Calculations on wurtzite CdS with PBE+D3(BJ) yield a wavenumber of the lowest-lying optical phonon at the Brillouin zone centre (negative if imaginary) of 31.55 cm-1.

Calculations on perovskite RbMnF3 (space group Pm-3m) with r2SCAN yield a volumetric mass density of 4.345 g/cc, an average distance from each atom to its closest neighbor of 2.288 angstrom, a unit-cell edge length a of 4.225 angstrom and a mean distance d_avg of the 6 nearest atoms from the Mn site of 2.113 angstrom. In experiments on RbMnF3 (Pm-3m), the density is 4.317 g/cm³ (cubic perovskite, 300 K, X-ray density) and a = 4.23 Å (295 K, approximate value).

Calculations on Ni2GaBi (space group Pmn21) ((001) biaxial strain, ε = +1.6%) with PBE yield a volume of 17 Å³ per atom.

With PBE, we obtain for HfFeSb3 (space group Pbcm) a volume of 21 Å³ per atom.